First-principles data

ωB97M-V/SMD//B3LYP-D4 predicts that the first transition state in the aqueous cleavage of the Si-Ge bond of Si(OH)F2-GeH3 (a cluster model of SiGe) by HF (3 further explicit waters, etchant at 1 mol/L, associative path; at this point: Si-F forms and 2 H transfers) has a Wiberg bond index of the Si–Ge bond to the leaving group of 0.92, an IAO atomic charge at the Si centre of 1.63 e, a partial charge on the leaving germanium from intrinsic atomic orbital analysis of 0.19 e and a Wiberg index of the developing Si···F bond of 0.17.